Simulation summary

| crystal | method | remark | result |
|---|---|---|---|
| germanium selenide (100) (Pnma)/barium nickelate (10-10) (P63/mmc) interface | r2SCAN+rVV10 | - | work of separation 0.441 J/m²; shortest distance across 3.23 Å; interface dipole 0.714 eV |
| cobalt(II) fluoride (101) (P42/mnm)/CaGeN2(101) (I-42d) interface | r2SCAN+rVV10 | - | work of separation 1.84 J/m²; shortest distance across 1.84 Å; interface dipole 1.43 eV |
| P63mc ZnO(11-20) on I-4 Cu2ZnSnS4(100), fit 2 | r2SCAN+rVV10 | - | work of separation 0.737 J/m²; shortest distance across 1.89 Å; interface dipole 0.400 eV |
| copper monotelluride (001) (Pmmn)/copper(111) (Fm-3m) interface, lattice match 3 | r2SCAN+rVV10 | - | work of separation 1.02 J/m²; shortest distance across 2.57 Å; contact potential -0.363 eV |
| P63/mmc MoTe2(0001) on Fm-3m MgO(100) | r2SCAN+rVV10 | - | work of separation 0.415 J/m²; shortest distance across 3.29 Å; interface dipole -0.0140 eV |
| AlGaAs2(100) (P-4m2) [zincblende (110)]/silver aluminum telluride (101) (I-42d) interface | r2SCAN+rVV10 | - | work of separation 0.643 J/m²; shortest distance across 2.46 Å; interface dipole 0.0363 eV |
| tin(101) (I41/amd)/Nb4O5(201) (P42/nmc) interface | r2SCAN+rVV10 | - | work of separation 1.38 J/m²; shortest distance across 2.21 Å; contact potential 0.484 eV |
| I41/a SrMoO4(001) on Fd-3m Si(100) | r2SCAN+rVV10 | - | work of separation 1.15 J/m²; shortest distance across 1.65 Å; interface dipole -0.670 eV |
| strontium oxide (100) (Fm-3m)/Sr2Sn(100) (Pnma) interface | r2SCAN+rVV10 | - | work of separation 0.681 J/m²; shortest distance across 2.45 Å; interface dipole -1.18 eV |
| zinc(0001) (P63/mmc)/CoPt(101) (P4/mmm) interface | r2SCAN+rVV10 | - | work of separation 3.19 J/m²; shortest distance across 2.57 Å; contact potential -0.814 eV |
| Im-3m Ta(100) on Im-3m V(100) | r2SCAN+rVV10 | - | work of separation 4.57 J/m²; shortest distance across 2.52 Å; contact potential 0.0479 eV |
| Pt3Sn(111) on Al2O3(11−20) (corundum structure) | r2SCAN+rVV10 | this method failed a lab check: a work of adhesion's change between two substrates | work of separation 0.850 J/m²; work of adhesion (at most twice the metal's surface energy) 0.851 J/m²; contact angle 120 degrees |
| silver gallium telluride (110) (I-42d)/titanium disulfide (0001) (P-3m1) interface | r2SCAN+rVV10 | - | work of separation 0.218 J/m²; shortest distance across 3.35 Å; interface dipole -0.799 eV |
| copper(001) on a tantalum hemicarbide (0001) substrate | r2SCAN+rVV10 | - | work of separation 4.29 J/m²; work of adhesion (at most twice the metal's surface energy) 4.04 J/m²; contact angle 0 degrees; spacing 2.09 Å |
| aluminum phosphide (110) (F-43m)/calcium fluoride (110) (Fm-3m) interface | r2SCAN+rVV10 | - | work of separation 1.25 J/m²; shortest distance across 1.82 Å; interface dipole 3.41 eV |
| Sc4C3(100) (I-43d)/calcium peroxide (001) (I4/mmm) interface | r2SCAN+rVV10 | - | work of separation 7.66 J/m²; shortest distance across 1.47 Å; interface dipole -0.515 eV |
| molybdenum disulfide (0001) (R3m)/magnesium silicon nitride (010) (Pna21) interface | r2SCAN+rVV10 | - | work of separation 0.376 J/m²; shortest distance across 2.85 Å; interface dipole -0.00813 eV |
| boron subarsenide (0001) (R-3m)/cuprous oxide (111) (Pn-3m) interface | r2SCAN+rVV10 | - | work of separation 2.96 J/m²; shortest distance across 1.45 Å; interface dipole 0.870 eV |
| R-3m KPrS2(0001) on Pnma GeS(100) | r2SCAN+rVV10 | - | work of separation 0.264 J/m²; shortest distance across 3.41 Å; interface dipole -1.08 eV |
| BiGaO3(001) (Pcca)/zinc oxide (11-20) (P63mc) interface | r2SCAN+rVV10 | - | work of separation 1.48 J/m²; shortest distance across 1.91 Å; interface dipole 0.351 eV |
| MgAg(100) (Pm-3m)/barium disilicate (100) (Pnma) interface, lattice match 2 | r2SCAN+rVV10 | this method failed a lab check: work of separation | work of separation 0.464 J/m² |
| calcium zirconate (001) (Pnma)/InGaP2(100) (P-4m2) [zincblende (110)] interface | r2SCAN+rVV10 | - | work of separation 1.33 J/m²; shortest distance across 1.89 Å; interface dipole -1.58 eV |
| iridium(111) (Fm-3m)/zirconium nitride (100) (Fm-3m) interface | r2SCAN+rVV10 | - | work of separation 3.72 J/m²; shortest distance across 2.70 Å; contact potential 3.49 eV |
| zirconium diselenide (0001) (P-3m1)/AlGaN2(110) (Pmc21) [wurtzite (10-10)] interface | r2SCAN+rVV10 | - | work of separation 0.490 J/m²; shortest distance across 2.62 Å; interface dipole 0.0934 eV |